Simulation summary

compound  space group  case  theory  remark  result
Pt5SSe8Te  P3m1  neutral Pt-site vacancy (site 1 of 5), 45-atom cell, μ_i = μ_i(pure element)  rVV10  -  defect formation energy 2.48 eV
KTl2AgH4  Imm2  -  LAK  -  mean electron mass 0.39 electron masses
LuMn2C2  Fddd  -  SG4  -  calculated band gap 0.00 eV
Ag3AuIn4O8  R-3m  -  SevenNet-l3i5+D3(BJ) (machine-learned potential)  -  bulk modulus 120 GPa
SrCuBi  P-6m2  Sn substituting for Bi, 1 in 8  SG4  -  substitution energy 0.18 eV
Ba9Ga4 (1 0 1)  I4/m  slab thickness = 10.4 Å  PBEsol  -  surface energy 0.36 J/m²
RuAuZn2  P4/mmm  neutral Zn-site vacancy, 32-atom cell, μ_i = μ_i(pure element)  r2SCAN  -  defect formation energy 2.21 eV
Fe6Co5Ni  P-3m1  -  r2SCAN  -  net moment 2.34 μB per atom
WTiMo2S8  Pmm2  -  PBEsol+DMFT  -  largest lasting moment of a d shell in the paramagnet 0.200 μB; largest instantaneous moment of a d shell 1.745 μB
Zr2ZnIn (1 1 0)  Pmmm  slab thickness = 7.4 Å  WC  -  calculated band gap 0.00 eV
Ni4AuAgIn6  P2/m  neutral Au antisite on the In site (next to 1 Ag, 1 Au, 3 In and 4 Ni), cell size N_atoms = 36  HISS  -  density of states within about 0.4 eV of the Fermi level 0.351 states/eV per atom
TaPd  P4/nmm  substitutional Y on the Pd site, sublattice concentration 1/16  optB88-vdW  doubtful: it includes the strain energy of another functional's geometry  substitution energy 2.00 eV
ZnV2O4  I41/amd  Ga substituting for V, 1 in 8  PBEsol  -  substitution energy 1.13 eV
Sn3GeSi9C  Cm  -  r2SCAN  -  density 3.892 g/cm³; mean distance to the nearest neighbour 2.288 Å; lattice constant a 16.93 Å; lattice constant b 3.892 Å; lattice constant c 9.655 Å; β of the conventional cell 111.5 °
Ru3Ir2Ni (11-20)  P3m1  slab thickness = 5.4 Å  HSE06  -  calculated band gap 0.00 eV
Ta5NbC6  P-3m1  Hf substituting for Nb, 1 in 4  PBEsol  -  substitution energy -0.87 eV
NaInSe2 (11-20)  R-3m  slab thickness = 6.0 Å  PBE0@PBE  -  calculated band gap 2.54 eV
Sr4Ag4TeS3Br4  I4mm  -  HSE06  doubtful: the cell and its end members may not have kept one structure  energy of mixing from SrAgTeBr and SrAgSBr in the P4/nmm structure 14.60 meV/atom
Al5PAsSb3  R3m  -  PBEsol  -  elastic constant C13 33.26 GPa; elastic constant C33 121.0 GPa; elastic constant C44 28.67 GPa; Poisson's ratio (Hill average) 0.272; Vickers hardness (empirical estimate) 4.942 GPa; longitudinal speed of sound in a polycrystal 5.197 km/s
Mo2Al  P-3m1  neutral Mo-site vacancy, cell size N_atoms = 27  OFR2  -  density of states within about 0.4 eV of the Fermi level 0.530 states/eV per atom
Na2PtSe2 (1 0 0)  Cmc21  slab thickness = 7.4 Å  PBEsol  -  surface energy 0.72 J/m²
Ga3AlB4N8  Cm  neutral N-site vacancy (site 5 of 6), cell size N_atoms = 32  HSE06  -  calculated widest gap near the Fermi level 1.790 eV; calculated gap between filled and empty levels 0.888 eV; net spin moment of the cell 1 μB; largest spin moment on one atom 0.073 μB
RhClI2  -  substitutional Se on the I site in a sheet, sublattice concentration 1/16  LDA  -  net spin moment of the cell 1 μB; largest spin moment on one atom 0.528 μB
pyrite-type MgTe2  Pa-3  -  HSE06@PBE  -  calculated band gap 1.81 eV